SnAsTe₃ (R3m, rhombohedral)
functional: r2SCAN+rVV10
V/N: 30.0 Å^3/atom

In2Ga3N5 (Imm2), neutral Ga-on-In antisite, 30-atom cell, from the pure elements
functional: r2SCAN
ΔE_f: -1.03 eV

Mg₂Pb₅Se₇ (P1̄, triclinic), gold incorporated on the magnesium sublattice (Au_Mg), 1/4 substitution
functional: optB86b-vdW
remark: doubtful: it includes the strain energy of another functional's geometry
substitution energy: 3.17 eV

Cu₂ZnSiS₃Se (Cm, monoclinic)
functional: PBEsol
isotropic aggregate V_S: 2.806 km/s
elastic Debye temperature θ_D: 355.2 K